HISS gives neutral Ge_Si (site 1 of 6) in Sn3GeSi6 (Cm) (30 atoms per supercell) a theoretical widest DOS gap near the Fermi level E_F of 0.607 eV and a theoretical energy separation between the highest filled and lowest empty states of 0.607 eV.
MS1 gives YPt3P (I4mm) (remark: doubtful: it includes the strain energy of another functional's geometry) a formation enthalpy of -1.0 eV/atom.
rMS-RPBEl gives neutral Ca_Tl in inverse perovskite TlCa3N (40 atoms per supercell) (remark: doubtful) an electronic density of states near the Fermi level (within about 0.4 eV) of 0.597 states/eV per atom.
DFT-r2SCAN predicts that GaIn3P4 (P-4m2) has a lattice constant a of 4.088 angstrom and a cell parameter along the c axis of 11.64 angstrom.
DFT-PBEsol predicts that the (100) surface of Ag5F3Br2 (C2/m) (5.1 Å film) has an average distance from each atom to its closest neighbor of 2.483 angstrom, a film thickness (nucleus to nucleus) of 3.317 angstrom and a separation of the closest pair of atoms of 2.304 angstrom.
DFT-PBEsol predicts that Pd_Sn in kesterite CZTSe (I-4) (1 out of 4) has a substitution energy of 1.2 eV.
rev-vdW-DF2 gives a (110)-oriented surface of Cu2RhMg3 (P4/mmm) (slab thickness = 11.1 Å) (remark: doubtful) an electronic density of states near the Fermi level (within about 0.2 eV) of 0.483 states/eV per atom.
HISS gives a sheet of SnZnS2 (P63mc) (1 layer) a theoretical E_g^dir of 2.176 eV.